First-principles data

Ta2WRh9 in P4/mmm, no. 123 | DFT-r2SCAN | mean Bader charge (Ta) 1.59 e | mean Bader charge (W) 1.13 e | mean Bader charge (Rh) -0.48 e
Cs3Ce3YS8 in R-3m, no. 166 | r2SCAN+rVV10 | volume 32.0 Å³/atom
HfNi2Ir in P4/mmm, no. 123 | DFT-r2SCAN | states at the Fermi level 0.65 per eV per atom
Ca12Ni6In in Im-3, no. 204 | DFT-r2SCAN | site moments (Ni) 0.26 μB | site moments (In) 0.13 μB